First-principles data

Compound & Case & Theory & Remark & Result \\
\hline
bare AlN(10-10) & C atom (bonded to 3 H and C; 2.5 Å above the adsorbate-free surface's top heavy atom) of intact adsorbed AlEt3, coverage 1.08 per nm² & HSE06 ΔSCF on r²SCAN+rVV10 geometries & its lab check passed, but had no case like this; partly dissociated, with a bond stretched by over 18%; at best metastable, as a reacted form is lower & binding energy Eb of the carbon 1s level with respect to the vacuum level of the surface without adsorbates (calibrated to one measured line) 289.78 eV \\
amorphous InGaZnO_x (In/Ga/Zn molar ratio 1/2/1) & Ga atom (bonded to 4 O; 3.22 Å from the defect) at an O vacancy (charge +2; the missing O was bonded to 1 In, 1 Ga and 1 Zn; nearest metals Zn at 2.4 Å, Ga at 2.8 Å, In at 2.9 Å, Ga at 3.1 Å and Ga at 3.2 Å) & HSE06 on r²SCAN geometries & such values missed their lab check; a learned potential made the glass & ⁷¹Ga quadrupolar coupling constant C_Q -14.5 MHz \\
bare amorphous Al2O3 & C atom (bonded to 3 H, and to Al of the surface) of intact adsorbed GaMe3, coverage 0.90 per nm² & r²SCAN on r²SCAN+rVV10 geometries & one small patch, and a learned potential made the glass; partly dissociated, with a bond stretched by over 18%; at best metastable, as a reacted form is lower & C Bader charge (ground state) -0.75 e; QTAIM charge of C in the presence of the core hole, including the hole's charge -1.35 e; increase in the adsorbate's Bader electron population with the core hole (an overestimate of the charge transfer) 0.14 \\
Langmuir–Hinshelwood step cyclo[CCCH2CH2CCCHCH](a) + O(a) → cyclo[CCCH2CHCCCHCH](a) + OH(a) over Ir(100) & - & optB88-vdW//rev-vdW-DF2 & not checked against measurements & energy of reaction with all species adsorbed separately -0.04 eV \\
amorphous InGaZnO4 generated with a cooling rate of 3 K/ps & H atom (neighbours Ga at 1.62 Å (which has 3 O), Zn at 1.96 Å (4 O); nearest O at 2.50 and 2.75 Å) at an O vacancy holding one H (charge 0; as H on metal; the missing O was bonded to 1 In, 1 Ga and 2 Zn; nearest metals Ga at 2.0 Å, In at 2.1 Å, Zn at 2.1 Å, Ga at 2.9 Å and Zn at 3.3 Å) & HSE06 on r²SCAN geometries & a learned potential made the glass; this form is never the stable one in HSE06 & integrated s spin density within the atom's PAW sphere 0.008 electrons \\
reconstructed C54 TiSi2(001) slab with 5.1 O per nm² adsorbed & removal of one surface atom as TiO2(g), 1.57 nm² cell & rev-vdW-DF2//r²SCAN+rVV10 & not checked against measurements; a rebuilt layer, which a real surface needn't reach; an upper bound & energy required for removal at the least strongly held site found, any ligands being taken from the surface 6.84 eV \\
m-ZrO2 & Ru substituting for Zr (RuZr), charge 0, spin 1, about C1 symmetry, nucleus: O with 1 Ru at 1.98 Å and 2 Zr at 2.07 to 2.09 Å, 1.98 Å from the atom with the most spin & PBEsol on HSE06 geometries & - & ¹⁷O isotropic hyperfine coupling constant -1.04 MHz; anisotropic ¹⁷O hyperfine coupling constant b (A∥ = a + 2b) -3.05 MHz; eQV_zz/h at the ¹⁷O nucleus -4.27 MHz; spin density integrated over the atom's Voronoi cell 0.024 electrons \\
reaction Al(CH3)2(Cp)* → Al(CH3)2* + (Cp)* on Al-terminated D023-ZrAl3(110) & - & optB88-vdW//rev-vdW-DF2 & the same calculation in rev-vdW-DF2 missed its lab check; the barrier may be far too high, as the path may not begin at the reactant's lowest pose & forward activation barrier from the adsorbed reactant 0.40 eV; apparent activation energy relative to the gas-phase reactant -0.98 eV \\